First-principles data

| crystal | system | functional | remark | result |
|---|---|---|---|---|
| a bilayer of GaSe-type GaInS2 (S-In-Ga-S from the bottom) on GaSe-type GaInS2 (S-Ga-In-S from the bottom) midway between AbbA BccB and AbbA CaaC stacking | sites lettered from the bottom, anions in capitals | rev-vdW-DF2 | not checked against measurements | stacking energy relative to AbbA BccB 15.02 meV per unit cell; interlayer distance between facing atomic planes 3.110 angstrom |
| parallel bilayer of GaSe with its upper layer shifted 1/6 of the cell's long diagonal from AbbA AbbA stacking | at +4% biaxial strain, sites lettered from the bottom, anions in capitals, AbbA BccB is at 1/3 | r2SCAN+rVV10 | not checked against measurements | stacking energy relative to AbbA BccB 51.84 meV per unit cell; interlayer distance between facing atomic planes 3.651 angstrom; potential step ΔV (upper minus lower vacuum) -1.6 mV |
| bilayer of GaSe-type GaInTe2 (Te-Ga-In-Te from the bottom) on GaSe-type GaInTe2 (Te-In-Ga-Te from the bottom) with its upper layer shifted 5/12 of the cell's long diagonal from AbbA AbbA stacking | sites lettered from the bottom, anions in capitals, AbbA BccB is at 1/3 | r2SCAN+rVV10 | not checked against measurements | stacking energy relative to AbbA BccB 12.05 meV per unit cell; interlayer distance between facing atomic planes 3.564 angstrom; potential step ΔV (upper minus lower vacuum) -31.5 mV |